Computed values

DFT-PBE gives MgMn2F6 in C2/m a maximum local magnetic moment of 4.19 μB, a magnetization of 0.50 T and an energy by which FM order is favored over the best competing order of -27 meV per magnetic atom.

a study of an altermagnet's splitting in HSE06 (with r²SCAN's k-mesh correction) gives FeRbCl₃ in I4/mcm, tetragonal (remark: from a coarse k-mesh) a mean AM spin splitting at the HSE06 level of 0.062 eV.